{"compound": "monoclinic Ga2O3", "system": "Zn interstitial, charge state +2, free-carrier scattering neglected, defect concentration 1 × 10²⁰ cm⁻³", "method": "r2SCAN + T-matrix and Boltzmann transport", "remark": "this method missed its lab check on dopants that give free carriers; the defect's scattering is probably a little low", "average phonon-defect relaxation rate 1/τ at 1.5 THz, force-constant change only [ns⁻¹]": 5.7, "average phonon-defect relaxation rate 1/τ at 2 THz, force-constant change only [ns⁻¹]": 31, "average phonon-defect relaxation rate 1/τ at 3 THz, force-constant change only [ns⁻¹]": 160, "average phonon-defect relaxation rate 1/τ at 4 THz, force-constant change only [ns⁻¹]": 140, "average phonon-defect relaxation rate 1/τ at 6 THz, force-constant change only [ns⁻¹]": 160}
{"compound": "rhombohedral GaInZnO4", "space_group": "R3m, no. 160", "system": "vanadium at the In position, modeled as ordered, q = +2 defects at 1E20/cm³, no phonon scattering by electrons or holes", "method": "PBEsol (partly with r2SCAN force constants) + T-matrix and Boltzmann transport", "remark": "the same calculation in r2SCAN missed its lab check on dopants that give free carriers; the defect's scattering is probably a little low; the change in the bonds probably reaches beyond the atoms calculated; the real, disordered material conducts heat much less well", "average phonon-defect relaxation rate 1/τ at 1.5 THz, force-constant change only [ns⁻¹]": 8.2, "average phonon-defect relaxation rate 1/τ at 2 THz, force-constant change only [ns⁻¹]": 41}
{"compound": "AlN", "system": "Co at the Al position, 1 × 10^20 defects per cm^3, each with charge +1 and 5 unpaired electrons, no phonon scattering by free carriers", "method": "r2SCAN + T-matrix and Boltzmann transport", "remark": "this method missed its lab check on dopants that give free carriers; the defect's scattering is probably a little low; leaves out scattering by the defect's spin or reorientation", "average phonon-defect relaxation rate 1/τ at 2 THz, force-constant change only [ns⁻¹]": 0.095, "average phonon-defect relaxation rate 1/τ at 3 THz, force-constant change only [ns⁻¹]": 0.44, "average phonon-defect relaxation rate 1/τ at 4 THz, force-constant change only [ns⁻¹]": 1.3, "average phonon-defect relaxation rate 1/τ at 6 THz, force-constant change only [ns⁻¹]": 5.6, "average phonon-defect relaxation rate 1/τ at 8 THz, force-constant change only [ns⁻¹]": 26, "average phonon-defect relaxation rate 1/τ at 12 THz, force-constant change only [ns⁻¹]": 43}
{"compound": "InAs", "system": "Cd at the In position, charge state -1, free-carrier scattering neglected, defect concentration 1 × 10²⁰ cm⁻³", "method": "r2SCAN + T-matrix and Boltzmann transport", "remark": "this method missed its lab check on dopants that give free carriers; the defect's scattering is probably a little low; the host's gap nearly or wholly closes in this functional", "average phonon-defect relaxation rate 1/τ at 0.5 THz, force-constant change only [ns⁻¹]": 0.018, "average phonon-defect relaxation rate 1/τ at 1 THz, force-constant change only [ns⁻¹]": 0.86, "average phonon-defect relaxation rate 1/τ at 1.5 THz, force-constant change only [ns⁻¹]": 26, "average phonon-defect relaxation rate 1/τ at 2 THz, force-constant change only [ns⁻¹]": 19}